With PBE, we obtain for a neutral Al vacancy (VAl) (site 2 of 6) in Ta2NbWAl12 (space group Pmmm) (32-atom cell) a density of states within about 0.4 eV of the Fermi energy of 0.244 states/eV per atom.
With r²SCAN, we obtain for ordered Hf0.5Ti0.5N (space group Pmmn) a density of states within about 0.4 eV of the Fermi energy of 0.348 states/eV per atom.
Calculations on TaMoSe2Te2 (space group P3m1) with LDA yield a density of states within about 0.4 eV of the Fermi energy of 0.435 states/eV per atom.
Calculations on Li2Mg3As2S (space group P4/mmm) with PBE+D3 yield a density of states within about 0.4 eV of the Fermi energy of 0.180 states/eV per atom.
With rSCAN, we obtain for a substitutional In impurity at the Si site (InSi) in nickel disilicide (space group Fm-3m) (1 in 16) a density of states within about 0.4 eV of the Fermi energy of 0.262 states/eV per atom.
With r²SCAN, we obtain for MnReSb8 (space group P1) a density of states within about 0.4 eV of the Fermi energy of 0.396 states/eV per atom, a spin polarisation of the electronic states near the Fermi level of -1.95 % and a maximum atom-resolved spin moment of 2.940 Bohr magnetons.
With r²SCAN, we obtain for a substitutional As impurity at the P site (AsP) (next to 2 Mo and 4 Ta) in Ta2WMoP4 (space group Cm) (12.5% As) a density of states within about 0.4 eV of the Fermi energy of 0.398 states/eV per atom.
Calculations on CaTi2S4 (space group P2/m) with LDA yield a density of states within about 0.4 eV of the Fermi energy of 0.553 states/eV per atom.
With LDA, we obtain for a substitutional Hf impurity at the Zr site (HfZr) in ZrNb2CN2 (space group C2/m) (1 in 5) a density of states within about 0.4 eV of the Fermi energy of 0.377 states/eV per atom.
With GFN1-xTB (tight binding), we obtain for ordered Ge2.5Si0.5C (space group P3m1) a density of states within about 0.4 eV of the Fermi energy of 0.107 states/eV per atom.
With LDA, we obtain for CoNiSi4 (space group P4/mmm) a density of states within about 0.4 eV of the Fermi energy of 0.186 states/eV per atom.
Calculations on Cl substituting for C in HfTaC2 (space group R-3m) (12.5% Cl) with LDA yield a density of states within about 0.4 eV of the Fermi energy of 0.214 states/eV per atom.